Simulation summary

Task: estimate the DFT (PBEsol) result for As_Al in zinc-blende AlSb (neutral charge state) (remark: from a small supercell, whose images affect the defect strongly).
Answer: distance from As to Sb (the 4 nearest Sb) 2.78 Å and stretching force constant between As and Sb (the 4 nearest Sb) 3.8 eV/Å²

Q: What does r²SCAN ΔSCF give for Al on Hf's site next to a vacancy of O in monoclinic HfO2 in P21/c (charge +1, on the O site with 3 Hf at 2.04 to 2.14 Å, atom: Al with 5 O at 1.83 to 2.06 Å, part of the defect) (remark: such values missed their lab check, which had only other elements)?
A: The core-level Al 2p binding-energy shift (relative to Al on Hf's site at charge -1) is 0.43 eV, the initial-state part of the Al 2p shift (relative to Al on Hf's site at charge -1) is 0.42 eV and the final-state (screening) part of the Al 2p shift (relative to Al on Hf's site at charge -1) is 0.01 eV.

Task: estimate the ωB97M-V/C-PCM//B3LYP-D4 result for the aqueous oxidation of the Si-H bond of SiH(SiH3)2-H (a cluster model of silicon) by Cl2 (3 further explicit waters, etchant at 1 mol/L, one-step oxidation) (remark: this method missed its lab check).
Answer: Gibbs energy of the reactant complex relative to the separated reactants (25 °C) 35.3 kJ/mol, Gibbs energy of the transition state relative to the separated reactants (Si-O forms, H-Cl forms, Si-H breaks, Cl-Cl breaks and 2 H transfers, 25 °C) 58.9 kJ/mol and Gibbs energy of the product complex relative to the separated reactants (25 °C) -278.1 kJ/mol

Task: estimate the transition-state theory on rev-vdW-DF2//r²SCAN+rVV10 result for the reaction O-H* + SiH2(NHtBu)2 → O-SiH(NHtBu)2* + H2 (first ligand exchange) on amorphous SiO2 with 4.1 OH per nm² (1.45 nm² cell) (remark: r2SCAN+rVV10 missed its lab check on barriers; one patch of a glass that a learned potential made).
Answer: log10 of the rate constant of crossing the barrier in s⁻¹ (from the adsorbed state, 100 °C) -9.8, log10 of the rate constant of crossing the barrier in s⁻¹ (from the adsorbed state, 200 °C) -5.2, log10 of the rate constant of crossing the barrier in s⁻¹ (from the adsorbed state, 300 °C) -2.2 and log10 of the rate constant of crossing the barrier in s⁻¹ (from the adsorbed state, 400 °C) -0.1

Task: estimate the RPBE//rev-vdW-DF2 result for the reaction Rh(CH2CHCHCH2)(Cp)* → Rh(cyclo[CCHCHCHCH])(CH2CHCHCH2)* + H* on Rh(211).
Answer: activation barrier from the adsorbed reactant 0.59 eV and energy of the transition state relative to the gas-phase reactant -0.66 eV

Q: What does HSE06 (partly with r²SCAN force constants) + T-matrix and Boltzmann transport give for a vacancy on N's site in β-Si3N4 (6h position of the nitrogen sublattice, defect charge +1, scattering by free carriers ignored, mean over crystal directions) (remark: the same calculation in r2SCAN missed its lab check on dopants that give free carriers; the defect's scattering is probably a little low; this method makes the pure crystal's conductivity far too high; a lower structure may have been missed; this charge state may not be the stable one)?
A: The lattice thermal conductivity at 300 K (1e17 defects/cm³) is 204 W/(m K), the lattice thermal conductivity at 300 K (1e18 defects/cm³) is 198 W/(m K), the lattice thermal conductivity at 300 K (1e19 defects/cm³) is 165 W/(m K), the lattice thermal conductivity at 300 K (1e20 defects/cm³) is 83.4 W/(m K) and the lattice thermal conductivity at 300 K (1e21 defects/cm³) is 28.8 W/(m K).

Task: estimate the r²SCAN+rVV10 result for the reaction Si-H + H2O → Si-OH + H2 of one molecule with one Si-H bond in hydrogenated amorphous silicon carbonitride (SiCN:H) with 39% H (modelled as Si36N22C28H54) (at one 1.49 Å bond picked as typical, with the attacked Si bonded to 1 H and 3 C, and the leaving H to 1 Si, with the molecule beside it, before it reacts) (remark: the glass is a bond-switching model).
Answer: Bader charge of the attacked Si 2.74 e, Bader charge of the leaving H -0.68 e, Bader charge of the molecule's O -1.25 e and Bader charge of the transferred H 0.61 e

Task: estimate the r²SCAN with semicore states result for a Zn atom (bonded to 4 O at 1.93 to 2.04 Å) in amorphous 1:3:6 indium-gallium-zinc oxide (pristine structure from quench run 1) (remark: such values missed their lab check; a learned potential made the glass).
Answer: quadrupole coupling C_Q of ⁶⁷Zn -16.9 MHz

Task: estimate the B2GP-PLYP-D3(BJ)//ωB97X-D3(BJ) result for the gas-phase dissociative electron attachment e⁻ + GaMe2I → GaMe2⁻ + I (remark: not checked against measurements).
Answer: thermochemical threshold energy at 0 K 2.54 eV

Q: What does RPBE ΔSCF on r²SCAN+rVV10 geometries give for a surface Si atom (bonded to 3 Co and 2 Si, and to C of the adsorbate; level with the adsorbate-free surface's top heavy atom) beside intact adsorbed CF2 on clean Si-Co-Si trilayer-terminated CoSi2(111) (adsorbed at a surface density of 0.91 × 10¹⁴ per cm²) (remark: its lab check passed, but had no case like this; at best metastable, as a reacted form is lower)?
A: The core-level Si 2p3/2 binding energy (from the Fermi level, calibrated to one measured line) is 99.03 eV and the core-level Si 2p3/2 binding-energy shift (relative to the substrate's own line) is -0.47 eV.

Task: estimate the RPBE//rev-vdW-DF2 result for the splitting of surface-bound SiH2Cl2 into surface-bound SiHCl2 and one hydrogen adatom on the Si termination of C54-TiSi2(111) precovered with N(CH3)2 at an areal density of 3.7 nm⁻² (simulation cell of 1.36 nm² in the surface plane) (remark: the layer rearranges into a higher form than its reference, and a lower one may exist).
Answer: reverse activation barrier from the separately adsorbed products 1.05 eV and energy of the transition state relative to the gas-phase reactant 1.62 eV

Task: estimate the ωB97X-D3(BJ) result for gaseous SeHMe (name: hydrido(methyl)selenium).
Answer: Se-H distance (center to ligand) 1.464 Å, Se-C distance 1.946 Å and C-Se-H angle 96 degrees

Q: What does r²SCAN+rVV10//rev-vdW-DF2 give for solid Al(C17H32N3)(Me)2 (C17H32N3 has SMILES CCN(CC)C(=NC1CCCCC1)[N-]C1CCCCC1) (molecular crystal, sp. gr. C2/c, Z(primitive) = 2) (remark: the same calculation in rev-vdW-DF2 missed its lab check on differences between like compounds; melting and decomposition are ignored)?
A: The log10 of the vapor pressure in Pa (25 °C) is -6.9, the log10 of the vapor pressure in Pa (150 °C) is 0.3, the log10 of the vapor pressure in Pa (200 °C) is 2.1, the log10 of the vapor pressure in Pa (250 °C) is 3.6 and the sublimation temperature at a vapor pressure of 1 Torr is 473 K.

Q: What does DD-PBE0 give for interstitial molecular O2 in amorphous indium gallium oxide (In:Ga = 1:1) (cavity-adjacent position occupied in the 0 charge state by spin-triplet O2, both O atoms uncoordinated by metal) (remark: a learned potential made the glass; not checked against measurements, and a related check on crystals missed; one site in one model)?
A: The effective correlation energy U is 0.61 eV.

Q: What does HSE06 on r²SCAN geometries give for an O atom (neighbours Zn at 1.86 Å (which has 3 O), Zn at 1.91 Å (4 O), Zn at 1.97 Å (4 O); 2.17 Å from the defect) at an O vacancy holding one H (charge 0; as H on metal; the missing O was bonded to 1 Ga and 3 Zn; nearest metals Ga at 1.7 Å, Zn at 2.2 Å, Zn at 2.3 Å, Zn at 2.7 Å and Zn at 3.3 Å) in a-Ga-Zn-O (cation ratio Ga:Zn = 1:5) (remark: a learned potential made the glass; it may ionize in a larger cell; this form is never the stable one in HSE06)?
A: The net s spin on the atom (in its PAW sphere) is 0.005 electrons and the net p spin on the atom (in its PAW sphere) is 0.098 electrons.

Q: What does optB88-vdW//rev-vdW-DF2 give for Ru(acac)2(CO)2 adsorbed on Ru(0001) precovered with 1.9 acac per nm² (1.59 nm² cell, acac: acetylacetonate) (remark: the same calculation in rev-vdW-DF2 missed its lab check on clean surfaces)?
A: The adsorption energy (negative if bound) is -2.37 eV and the change in adsorption energy from the clean surface (positive if weaker) is 0.39 eV.

Task: estimate the B2GP-PLYP-D3(BJ)//ωB97X-D3(BJ) result for gaseous SiMe2(NHMe) (name: dimethyl(methylamido)silicon) (remark: not checked against measurements).
Answer: vertical ionization energy 6.55 eV, adiabatic ionization energy 5.46 eV, vertical electron affinity 0.08 eV, adiabatic electron affinity 0.67 eV and anion vertical detachment energy 1.40 eV

Task: estimate the ωB97M-V/SMD//B3LYP-D4 result for the third transition state in the aqueous cleavage of the Si-N bond of Si(NH2)2F-NHSiH3 (a cluster model of silicon nitride) by HF with H3O⁺ (3 further explicit waters, etchant at 1 mol/L, its parts already together, associative path; at this point: H transfer).
Answer: Si-N Wiberg bond order (bond to the leaving group) 0.64, intrinsic atomic orbital charge on the central Si 1.85 e and intrinsic atomic orbital charge on the leaving N -1.18 e

Task: estimate the r2SCAN meta-GGA result for La2O3 in P-3m1 (A-type structure, in tension along [10-10], other stresses relaxed).
Answer: transverse strain (perpendicular to the load and to [-12-10], at 1% tensile strain) -0.2 %, transverse strain (perpendicular to the load and to [-12-10], at 2.5% tensile strain) -0.5 %, transverse strain (perpendicular to the load and to [-12-10], at 5% tensile strain) -0.8 %, transverse strain (perpendicular to the load and to [-12-10], at 7.5% tensile strain) -1.0 %, transverse strain (perpendicular to the load and to [-12-10], at 10% tensile strain) -1.2 % and transverse strain (perpendicular to the load and to [-12-10], at 12.5% tensile strain) -1.3 %

Task: estimate the ωB97M-V with measured sublimation enthalpies and rev-vdW-DF2's formation energy of the solid result for the reaction 2 Ni(iPr-dad)2(g) + 1/2 Si2Cl6(g) → Ni2Si(s) + 4 CH3CHCH2(g) + 4 CH3CN(g) + 4 C2H2(g) + 4 HCN(g) + 13/2 H2(g) + 3 HCl(g) (iPr-dad: 1,4-diisopropyl-1,4-diazabutadiene) (remark: this method missed its lab check).
Answer: reaction enthalpy at 298 K 19.73 eV

Task: estimate the r²SCAN ΔSCF result for Zr_Si in zinc-blende SiGe (an ordered alloy, charge 0, atom: Ge with 4 Si at 2.40 to 2.42 Å, 3.8 Å from the defect) (remark: such values missed their lab check; one k-point can split like atoms by about 0.3 eV).
Answer: core-level Ge 2p binding-energy shift (relative to the perfect crystal) 0.10 eV, initial-state part of the Ge 2p shift (relative to the perfect crystal) 0.13 eV and final-state (screening) part of the Ge 2p shift (relative to the perfect crystal) -0.03 eV

Task: estimate the r²SCAN+rVV10//rev-vdW-DF2 result for the reaction Ta(NH2)Br2* → Ta(NH2)Br* + Br* on N-terminated ε-TaN(10-11) (remark: this method puts whole depositions too far uphill).
Answer: reaction energy (each species adsorbed separately) -0.61 eV

Task: estimate the transition-state theory on r²SCAN+rVV10 result for bis(ethylbenzene)molybdenum adsorbed on a full inhibitor layer of trimethoxy(propyl)silane (bound by Si(nPr)(OMe)3 → SiC5H13O2* + CH2O* + ½ H2; 2.0 per nm²), less one molecule per cell, on bare Mo(110) (1.54 nm² cell, gas at 10 Pa) (remark: not checked against measurements; with estimated vibrations).
Answer: log10 of the equilibrium fractional coverage by the intact molecule, ignoring reactions (250 °C) -0.3

Q: What does binary-encounter-Bethe (BEB) theory on Hartree-Fock orbitals with an ωB97M-V threshold give for gaseous ZrHCl3 (name: trichlorohydridozirconium) (remark: not checked against measurements; Hartree-Fock's electronic state may differ from DFT's)?
A: The total electron-impact ionization cross section at 12 eV is 0.0507 Å², the total electron-impact ionization cross section at 15 eV is 1.19 Å², the total electron-impact ionization cross section at 20 eV is 4.69 Å², the total electron-impact ionization cross section at 30 eV is 8.99 Å², the total electron-impact ionization cross section at 50 eV is 12.3 Å² and the total electron-impact ionization cross section at 70 eV is 13.0 Å².

Q: What does RPBE//rev-vdW-DF2 give for the reaction BH2OC(CH3)(CHC(CH3)(O))* → acac* + BH2* on Ir(211) (acac: acetylacetonate) (remark: not checked against measurements; a bond is so stretched that an adsorbate may be little more than its pieces)?
A: The reaction energy (each species adsorbed separately) is -0.22 eV.

Q: What does r²SCAN+rVV10 give for Zn and Mo co-doped wurtzite AlN (12.5% and 4.17% of cation sites, respectively) (zero pressure, single Al40Zn6Mo2N48 SQS realization, uniform (no nucleation or domain walls) switching through the layered hexagonal structure)?
A: The volume per cation site (at the transition state) is 20.15 Å³ and the c/a ratio (at the transition state) is 1.285.

Q: What does r2SCAN meta-GGA give for an O atom (bonded to 3 In and 1 Zn at 2.00 to 2.16 Å) in amorphous 5:1:3 indium-gallium-zinc oxide (pristine structure from quench run 1) (remark: such values missed their lab check; a learned potential made the glass)?
A: The quadrupole coupling C_Q of ¹⁷O is -1.33 MHz and the field-gradient asymmetry η is 0.16.

Q: What does LAK on r²SCAN geometries give for In2O3:Cl (Ia-3, 4.17% of O sites, [Cl] = 1.9×10²¹ cm⁻³) (periodically doped with neutral impurities, r2SCAN cell parameters from before doping, excluding SOC) (remark: the same calculation in HSE06 missed its lab check)?
A: The calculated change in the band gap on doping (between the host-like band edges) is 0.068 eV.

Q: What does HSE06 + Boltzmann transport with a constant mean free path give for filled β-Mn-type Mo3Pd2N (cell and coordinates from the r²SCAN meta-GGA) (remark: the same calculation in r2SCAN missed its lab check; the mean Hall coefficient's sign depends on the scattering that is assumed)?
A: The ordinary weak-field Hall coefficient at 295 K (negative if electron-like) is 11.8 ×10⁻¹⁰ m³/C.

Q: What does r2SCAN meta-GGA give for the fcc Cu(111) / 4 atomic planes of fcc Al(111) / fcc Cu(111) junction (listed from the bottom up, matched at 9:7:9 surface cells, strained by up to 1%, each crystal's close-packed rows turned from the last one's by 19° then 19°, the two leads aligned) (remark: this method missed its lab check; an idealized interface)?
A: The work of adhesion (between the Al and the upper Cu) is 2.57 J/m².

Q: What does B3LYP-D4/C-PCM give for the reaction in water in which the HO2⁻ anion oxidizes the Ge–H bond of the Ge cluster model GeH(GeH3)2-H (one-step oxidation pathway at c_etchant = 1 M, model with 2 additional explicit H₂O) (remark: this method missed its lab check; B3LYP-D4 and ωB97M-V disagree, so the saddle may be misplaced; ωB97M-V's barriers for Ge and SiGe are far above those from measured etch rates)?
A: The Gibbs energy rise at 25 °C (between the two points that set ωB97M-V's barrier) is 109.3 kJ/mol.

Task: estimate the r²SCAN-D4//ωB97X-D3(BJ) result for the gas-phase ligand exchange Pt(acac)2 + Al(CH3)3 → Pt(acac)(CH3) + Al(acac)(CH3)2 (acac: acetylacetonate) (remark: not checked against measurements; DFT didn't confirm the whole path; part of the path wasn't followed, so the barrier may be higher).
Answer: transition-state enthalpy at 298 K (relative to the separated reactants, singlet path) -18.0 kJ/mol